Calculated properties

IrFCl⁺ + F + 2e⁻ channel in electron ionization of gaseous IrF₂Cl by ωB97M-V//ωB97X-D3(BJ) (remark: not checked against measurements) -> thermochemical threshold energy at 0 K 13.54 eV
gas-phase dissociative ionization e⁻ + SnCl4(NMe3) → SnCl4⁺ + NMe3 + 2 e⁻ by r2SCAN-D4//ωB97X-D3(BJ) (remark: not checked against measurements) -> thermochemical threshold energy at 0 K 11.80 eV
gas-phase dissociative electron attachment e⁻ + AlMe2(OPh) → AlMe(OPh) + CH3⁻ by B2GP-PLYP-D3(BJ)//ωB97X-D3(BJ) (remark: not checked against measurements) -> thermochemical threshold energy at 0 K 3.52 eV
dissociative electron capture by gaseous NbH₂ to give NbH⁻ and atomic hydrogen by r2SCAN-D4//ωB97X-D3(BJ) (remark: not checked against measurements; a ground state's spin is unsure) -> thermochemical threshold energy at 0 K 2.09 eV